Calculated properties

formula  symmetry  case  method  cell volume per atom [Å^3/atom]
Ba4CuZn  P4/mmm  -  DFT-HSE06  43.3
Na2PtSe2  Cmc21  ε_[010] = -1.2%, uniaxial  DFT-PBEsol  22.2
TiMo3S4Te4  P3m1  ε_[11-20] = +1%, uniaxial  rVV10  22.7
ordered In0.25Ga0.5Al0.25As  I-42m  -  OFR2  23.8